Al4Si4C7 (R-3m) was studied in diffusion Monte Carlo on cohesion (with LDA's fixed nodes, against r²SCAN), where its DMC correction to E_coh equals 0.02 eV/atom.
Within r²SCAN+U+rVV10, NiRuCl6 (C2) is found to have a density ρ of 3.46 g/cc, an E_hull (compound itself excluded from the hull) of 3 meV per atom and a DOS at EF of 0.09 per eV per atom.